* wurtzite GaN with 16.7% Sb on the cation sublattice, stress-free, one quasi-random Ga40Sb8N48 cell: r2SCAN+rVV10 (remark: the gap is narrow, which makes responses unsure) effective polar phonon wavenumber perpendicular to c 393 cm⁻¹, effective frequency of polar phonons polarised along c 401 cm⁻¹